First-principles data

- a 3-atom Mn cluster on θ-TaN(0001), with a full layer of NH in the places of the next N, lowest heaped or upright form: DFT (PBEsol) (remark: an idealized termination) shortest Mn-Mn distance within the cluster 2.32 Å, shortest distance to a surface N atom 1.90 Å, net Bader charge on the cluster 1.25 e, net Hirshfeld spin moment on the cluster 0.4 μB, adhesion energy against the free cluster frozen in this shape (positive if bound) 5.56 eV